Simulation summary

* SnGe (P3m1, No. 156), (11-20)-plane biaxial strain: +1.5%: GFN1-xTB (tight binding) atomic volume 28.7 Å3/atom
* AgGaSO$_{5}$ (C2/c, No. 15): PBEsol lowest ω$_{opt}$(Γ) (< 0 if imaginary) 42.81 cm⁻¹, mean high-frequency relative permittivity 3.684, mean long-wavelength refractive index 1.919
* Hf$_{2}$S (P6$_{3}$/mmc, No. 194), (0001) in-plane biaxial strain of +1.5%, no out-of-plane cell relaxation: r2SCAN mean nearest-neighbour distance 2.648 Å, shortest S–neighbor distance in the first coordination shell 2.648 Å, first-shell S bond distance (max.) 2.648 Å
* Cu$_{3}$Ni$_{3}$Sn$_{2}$ (Fmmm, No. 69), (100)-plane biaxial strain: +1.5%: HISS+SOC (remark: doubtful: it relaxed to a cell whose proportions differ from the given one's by over 8%) atomic volume 13.3 Å3/atom
* Li2AgPO4 (I-42m): B1WC theoretical band gap E$_{g}$ 3.64 eV
* LaTe2 (C2/m): PBEsol (remark: doubtful) static dielectric constant ε$_{0}$ 27.1
* SrAlInSnO$_{6}$ (R3, No. 146), (11-20)-plane biaxial strain: +2%: RS-DDH theoretical band gap E$_{g}$ 5.55 eV
* TaFeIrAl (F-43m, No. 216): PBEsol lowest ω$_{opt}$(Γ) (< 0 if imaginary) 165.4 cm⁻¹
* I$_{4}$BrCl (C2, No. 5): optB86b-vdW (remark: doubtful: it includes the strain energy of another functional's geometry) mixing enthalpy with respect to C2 I$_{2}$Br and C2 I$_{2}$Cl 1.586 meV/atom
* Ra$_{2}$YPO$_{6}$ (Fm-3m, No. 225): PBEsol atomic volume 13.2 Å3/atom
* 1T-HfSe$_{2}$ (P-3m1, No. 164), -1.6% uniaxial deformation along [11-20]: r2SCAN+D3(BJ) lowest ω$_{opt}$(Γ) (< 0 if imaginary) 105.2 cm⁻¹
* Mg2InN (R-3m): PBEsol compression modulus 65 GPa
* Sr$_{4}$AsBiO (I4mm, No. 107): MGGAC effective mass of electrons 0.29 m0
* In2Au4SbBi (Fmmm): PET-OMat-S (machine-learned potential) compression modulus 60 GPa
* Pd$_{2}$SiGe$_{2}$ (Cm, No. 8): PBEsol lowest ω$_{opt}$(Γ) (< 0 if imaginary) 48.10 cm⁻¹
* ScTiP$_{2}$ (R-3m, No. 166): MACE-MPA-0 (machine-learned potential) lowest ω$_{opt}$(Γ) (< 0 if imaginary) 165.7 cm⁻¹
* HfTiCu (I4mm, No. 107), +3% uniaxial deformation along [100]: HSE06 density of states within about 0.2 eV of the Fermi energy 0.369 states/eV per atom, average Fermi velocity 4.251 10⁵ m/s, strain energy per atom 6.707 meV/atom, uniaxial stress (+ tensile, − compressive) 4.297 GPa
* SiC (P3m1, No. 156), +3% uniaxial deformation along [11-20]: Vashishta (force field) strain energy per atom 8.944 meV/atom, uniaxial stress (+ tensile, − compressive) 9.116 GPa
* SrRu2Ge2 (I4/mmm): PBEsol basal-plane resistivity due to electron-phonon scattering at 300 K 27.66 micro-ohm cm, phonon contribution to the c-axis resistivity at 300 K 32.62 micro-ohm cm, e-ph coupling constant 0.210, conduction-electron mean free path at 300 K 9.475 nm
* LaInAlGe$_{2}$ (P3m1, No. 156): r2SCAN atomic volume 24.4 Å3/atom
* KHfF$_{5}$ (Immm, No. 71): BLYP+U static dielectric constant ε$_{0}$ 6.6
* KRbCaZn$_{2}$Se$_{4}$ (Cm, No. 8): DD-RSH-CAM+SOC theoretical band gap E$_{g}$ 3.48 eV
* Ta$_{2}$SiGe$_{3}$ (Cm, No. 8): PET-OMAD-S (machine-learned potential) isotropic shear modulus μ (Hill approximation) 101.0 GPa, VRH Young's modulus 249.2 GPa, VRH Poisson's ratio 0.234, longitudinal sound speed in the polycrystalline material 5.181 km/s, polycrystalline transverse sound velocity 3.053 km/s, Debye temperature from elastic constants 403.7 K
* LaYSe4 (C2/m): r2SCAN compression modulus 59 GPa